DFT results

| Formula | Case | Functional | Remark | EB(Hf 4f7/2) (adsorbate-free surface E_vac = 0, calibrated to one experimental line) [eV] |
|---|---|---|---|---|
| hydroxylated monoclinic HfO2(001), with 7.6 bridging OH per nm² | surface Hf atom (bonded to 6 O, and to O of the adsorbate; 1.1 Å below the adsorbate-free surface's top heavy atom) beside intact adsorbed H2O2, coverage 0.95 per nm² | r2SCAN ΔSCF on r2SCAN+rVV10 geometries | its lab check passed, but had no case like this; its calibration, in a metal, may not carry over; less sure for a transition metal in a compound | 21.39 |